{"compound": "ferroelectric orthorhombic HfO2", "system": "nitrogen atom occupying an oxygen lattice site neighboring a fluorine atom occupying an oxygen lattice site (N_O–F_O), global-minimum configuration found for each charge state", "method": "DD-r²SCAN", "remark": "not checked against measurements", "relaxation volume at charge +1, Fermi level at the top of the valence band [Å^3]": 2.4, "relaxation volume for q = +1, EF at the CBM [Å^3]": 4.2}
{"compound": "4H-SiC", "system": "fluorine atom occupying a carbon lattice site neighboring antisite carbon on the silicon sublattice (F_C–C_Si), global-minimum configuration found for each charge state", "method": "DD-r²SCAN", "remark": "not checked against measurements", "relaxation volume at charge +1, Fermi level at the top of the valence band [Å^3]": -2.5, "relaxation volume for q = +1, EF at the CBM [Å^3]": -2.1, "linear strain dependence of the formation energy under in-plane biaxial tension on (001), defect charge +1, Fermi level pinned at the valence band edge [meV/%]": -30, "minimum ∂E_form/∂ε over orientations, uniaxial tension along [100] with lateral relaxation, charge state +1, Fermi level at Ev [meV/%]": -39, "strain coefficient of the formation energy (tension positive) for uniaxial loading along [100] with free lateral relaxation, most positive over orientations, charge +1, Fermi level at EV [meV/%]": 40}
{"compound": "diamond cubic Si", "system": "oxygen interstitial (O_i), most stable configuration on the diffusion path", "method": "HSE", "remark": "the same calculation in r2SCAN missed its lab check", "V_rel (q = 0) [Å^3]": 12.6}